Q: What does r2SCAN give for RbAgIn₂Br₈ in P1̄, #2 (remark: doubtful: the cell and its end members may not have kept one structure)?
A: The mixing energy relative to RbInBr₄ and AgInBr₄ in the P21/c structure is 6.314 meV/atom.